Simulation summary

α-cristobalite SiO₂ (101) with silanol number αOH = 4.9 nm⁻² (single silanols), O atom (in C8H21HfO4; bonded to H, C and Hf; donating an H bond to O) of reacted Hf(OEt)4 (turned into C8H21HfO4 (with H from the slab, on O)), coverage = 0.61/nm2 by r2SCAN on r2SCAN+rVV10 geometries (remark: other products may be lower) -> ground-state QTAIM charge of O -1.25 e, Bader charge of O with the core hole (hole charge included) -0.81 e, ΔN_Bader of the adsorbate (core-hole state minus ground state, overestimates charge transfer) 0.08